compound & symmetry & system & method & remark & defect formation energy at mid-gap [eV] \\
\hline
RbBe2P3O10 & C2/c & interstitial Be, in the growth that favours it most & r²SCAN with HSE06 band edges & - & 3.78 \\
AgCuZnSiTe4 & I-4 & Mg on Cu's site, in the growth that favours it most & r²SCAN+rVV10 with HSE06 band edges & further charges may be stable & 0.89 \\